Computed values

| crystal | case | method | remark | d_NN of Ag [Å] |
|---|---|---|---|---|
| single Ag interstitial in amorphous SiOₓ, x = 1.5 | charge state 0, averaged over the lowest-energy site in each cell | DFT (r2SCAN) | this method missed its lab check; the glass is a bond-switching model; charge or spin leaves the guest in some cells | 2.46 |